Calculated properties

| Compound | Space group | System | Functional | Remark | Result |
|---|---|---|---|---|---|
| Si3Ge (P-4m2) with a substitutional Sn concentration of 7.5×10²⁰/cm³ (2.08% of Si lattice sites) | - | ordered alloy, periodic array of neutral dopants, site beside 2 Si and 2 Ge, at the undoped r2SCAN lattice, site symmetry mm2, no spin-orbit coupling | HSE06 on r2SCAN geometries | not checked against measurements; another form is close in energy, and other methods may prefer it | energy of the conduction valley at 0.33 of the way from Γ to Z relative to the band edge (undoped host) 0.179 eV; change on doping in the energy of the conduction valley at 0.33 of the way from Γ to Z relative to the band edge -0.002 eV |
| transfer of C2H4 from adsorbed Ir(C2H4) to the Ir(211) surface, leaving an Ir adatom | - | - | RPBE//rev-vdW-DF2 | this method puts whole depositions too far uphill | reaction energy at infinite separation of the adsorbed species 0.22 eV |
| bare Pt(111) | - | MoCl5 adsorbed, 1.07 nm² cell | transition-state theory on optB88-vdW//r2SCAN+rVV10 | not checked against measurements; includes a change of the surface's moments; its electronic state is in doubt | Ea(molecular desorption, 250 °C) in the Arrhenius rate law 2.39 eV; log10 of the molecular desorption rate constant in s⁻¹ at 150 °C -10.4; log10 of the molecular desorption rate constant in s⁻¹ at 250 °C -4.9; log10 of the molecular desorption rate constant in s⁻¹ at 350 °C -1.2; log10 of the molecular desorption rate constant in s⁻¹ at 450 °C 1.4 |
| oxygen vacancy in amorphous In–Ga–Zn–O (In:Ga:Zn = 5:1:3) | - | mean over samples | HSE06 hybrid DFT | a learned potential made the glass; not checked against measurements; the RPA puts such levels lower in energy; some of its traps are shallow in r2SCAN, and may ionise in a larger cell | (+2/0) charge transition level below the conduction band minimum, between the most stable site of each charge state -0.49 eV |
| Co1 Si1 | P2_13 | Co_Si-V_Si pair | RPBE | not checked against measurements; uses lower magnetic states in which it wasn't relaxed | complex binding energy (Si vacancy and Co on Si's site, positive means attraction) 0.10 eV |
| isolated neutral H–C atom pair | - | state: lowest found, energy reference: free atoms | scalar-relativistic CCSD(T) | not checked against measurements | interaction energy at a separation of 0.05 Å 1333.8 eV; interaction energy at a separation of 0.07 Å 867.5 eV; interaction energy at a separation of 0.1 Å 535.5 eV; interaction energy at a separation of 0.125 Å 390.3 eV; interaction energy at a separation of 0.15 Å 298.6 eV; interaction energy at a separation of 0.2 Å 190.4 eV |
| Si2N2O (amorphous) | - | reaction Si-N + HBr → Si-Br + H-N of one molecule with one Si-N bond, one site chosen for a low TS energy: bond length 1.72 Å, Si under attack bound to 1 O and 3 N, departing N bound to 3 Si at 87° and 122° from the bond | transition-state theory on r2SCAN+rVV10 | not checked against measurements; a learned potential made the glass; the highest of 2 saddles; the attacked bond doesn't fully break; no tunnelling or back reaction | log10 of the frequency factor in s⁻¹ at 900 °C, zero-point term included 12.9 |
| gaseous CHFBr⁺ | - | singlet, cation of: bromofluoromethyl radical | ωB97X-D3(BJ) | - | d(C–H) 1.094 Å; d(C–F) 1.255 Å; d(C–Br) 1.759 Å; bromine–carbon–fluorine angle 121 deg; bromine–carbon–hydrogen angle 123 deg; fluorine–carbon–hydrogen angle 116 deg |
| C | Fd-3m | substitutional Au impurity (AuC), uncharged, 3 unpaired e⁻ | PBEsol (partly with r2SCAN force constants) + T-matrix and Boltzmann transport | the same calculation in r2SCAN missed its lab check; leaves out scattering by the defect's spin or reorientation; from a small supercell, whose images affect the defect strongly | defect density threshold for 10% suppression of κph at T = 300 K 1.4e+18 cm⁻³; defect density threshold for 50% suppression of κph at T = 300 K 1.9e+19 cm⁻³ |
| an O vacancy in amorphous In-Zn oxide (In:Zn = 1:1) | - | 162-atom sample no. 4, Fermi level at the conduction band minimum, against ½O2 | HSE06 hybrid DFT | a learned potential made the glass; not checked against measurements | formation energy of the energetically most favourable site, charge +2 1.34 eV; formation energy of the energetically most favourable site, charge 0 1.96 eV |
| transition state of the gas-phase protolysis Rh(MeCp)(chd) + HCl → Rh(chd)Cl + MeCpH | - | singlet path; MeCpH: 1-methylcyclopentadiene, chd: 1,3-cyclohexadiene | ωB97X-D3(BJ) | - | imaginary frequency magnitude 225 cm^-1; Hirshfeld charge of the first reactant fragment 0.49 e |
| As1 Ga1 | F-43m | Te_As at the (111) CTB, rotational twin, charge state +1 | r2SCAN (VASP) | - | Bader charge on Te at the site closest to the fault plane -0.5 e; closest tellurium–gallium contact at the position nearest the plane of the fault 2.686 Å; off-center displacement of Te at the site closest to the fault plane 0.00 Å; net atomic charge of Te from Bader analysis, far from the fault -0.5 e; shortest Te–Ga bond length far from the fault 2.685 Å; off-center displacement of Te far from the fault 0.00 Å |
| m-HfO2 (010) slab in vacuum (P21/c, 8 cation layers) | - | zero adsorbate coverage | r2SCAN+rVV10 | not checked against measurements | effective coordination number in cation layer 1 from the surface, averaged over both faces 5.3; effective coordination number in cation layer 2 from the surface, averaged over both faces 6.5; effective coordination number in cation layer 3 from the surface, averaged over both faces 6.6; effective coordination number in cation layer 4 from the surface, averaged over both faces 6.7 |
| gas-phase dissociation SiEtCl2 → SiEtCl + Cl | - | - | PBE0-D3(BJ)//ωB97X-D3(BJ) | not checked against measurements | dissociation energy at 0 K 3.56 eV |
| isolated neutral V–Ga atom pair | - | lowest electronic state obtained, classical binary collision, repulsive part of the potential only, vanadium on gallium at rest, incident energy in the lab frame | scalar-relativistic r2SCAN | not checked against measurements | −(1/N)(dE/dx)_n at E = 173 eV 302 eV Å²; −(1/N)(dE/dx)_n at E = 519 eV 544 eV Å²; −(1/N)(dE/dx)_n at E = 1731 eV 923 eV Å²; −(1/N)(dE/dx)_n at E = 5192 eV 1430 eV Å² |
| gaseous Sn(CH2tBu)Cl3 | - | - | PBE0-D3(BJ) | - | magnitude of the dipole moment 4.38 D; HOMO level -8.56 eV; theoretical HOMO-LUMO separation 6.65 eV; zero-point energy (ZPE) 402.3 kJ/mol; S°_298 492 J/(mol K); harmonic wavenumber of the strongest infrared band 377 cm^-1 |
| regular O atom near the interface of amorphous Al2O3 on ZnO(11-20) | - | 5.3 Å into the amorphous Al2O3 from interface 1, total charge +1, reaction: O-H → H on another O, sought towards the channel's middle | r2SCAN meta-GGA | one path at one site in one model; may include a change elsewhere in the stack; only H's modes are counted; not checked against measurements | ΔZPE of the forward barrier for H -0.139 eV; ZPE correction to Ea,fwd with D in place of H -0.098 eV; ΔZPE of the reverse barrier with hydrogen -0.136 eV; ZPVE correction to the reverse reaction barrier with D -0.096 eV; ZPE correction to ΔE_rxn with ordinary hydrogen (protium) -0.003 eV; ΔE_ZPE (reaction, D) -0.002 eV |
| single substitutional O impurity in the surface plane of Ru(10-11) | - | oxygen relaxes away from the ideal site | rev-vdW-DF2 | this method missed its lab check on pure metals | substitutional formation energy E_f (μ_O from gaseous H2O minus H2, μ_Ru from bulk solid Ru) 0.49 eV; energy of the impurity at this site relative to the same kind of site 4.4 Å deep (negative means more stable here) -3.29 eV |
| polar o-HfO2 with 3.12% of the cations replaced by Ba and 1.56% of the O sites left vacant as compensation | - | (111) growth plane, 0% biaxial strain, disorder represented by a single quasi-random Hf31BaO63 supercell | r2SCAN+rVV10 | - | mean Ba charge state from Bader partitioning, positive for electron loss 1.52 e; mean Hf charge state from Bader partitioning, positive for electron loss 2.73 e; mean O charge state from Bader partitioning, positive for electron loss -1.36 e |
| Al2 Cu1 | I4/mcm | freestanding 0.96-nm-diameter nanowire oriented along the [001] direction, 24 atoms per unit cell, composition Al16Cu8, T = 300 K, transport along the wire axis | RPBE on rescaled r2SCAN geometries | not checked against measurements; partly reconstructed from the ideal cut; very sensitive to the Fermi level | ballistic conductance at E − EF = -0.2 eV 4.16 G₀; ballistic conductance at E − EF = -0.1 eV 5.25 G₀; ballistic conductance at E − EF = +0.1 eV 2.03 G₀; ballistic conductance at E − EF = +0.2 eV 2.81 G₀ |
| an isolated pair of neutral C and Ba atoms | - | lowest electronic state found, spin-unrestricted | scalar-relativistic r2SCAN | - | number of spin-up minus spin-down electrons with the atoms 1.6 Å apart 0.00; number of spin-up minus spin-down electrons with the atoms 1.8 Å apart 0.00; number of spin-up minus spin-down electrons with the atoms 2 Å apart 2 |
| self-trapped holes (a peroxide at charge +2) in amorphous In-Ga-Zn oxide (In:Ga:Zn = 4:2:3) | - | on atoms within a few Å of an O site at the top of the valence band, originally bonded to Zn at 1.90 Å, In at 2.04 Å, In at 2.17 Å | r2SCAN meta-GGA | a learned potential made the glass; not checked against measurements, and a related check on crystals missed; a single hole may be bound too weakly; one site in one model | transition level ε(2+/+) measured down from the CBM 0.79 eV; transition level ε(2+/+) measured from the VBM 0.24 eV |
| Rh(111) with a single adatom | - | reaction RhCl2(PMe3)* → RhCl2(PMe3)(g) at the added Rh atom (originally bonded to 3 Rh), 1.55 nm² supercell | RPBE//r2SCAN+rVV10 | not checked against measurements; a state may be metastable; its electronic state is in doubt; r2SCAN+rVV10's magnetism here may be an artefact | etch product desorption energy 1.84 eV |
| amorphous In-Zn oxide (In:Zn = 1:5) | - | O atom (bonded to 1 In and 3 Zn at 1.92 to 2.09 Å), defect-free, quenched sample 1 | LAK on r2SCAN geometries | such values missed their lab check; a learned potential made the glass | ¹⁷O quadrupole coupling constant (C_Q) 1.92 MHz |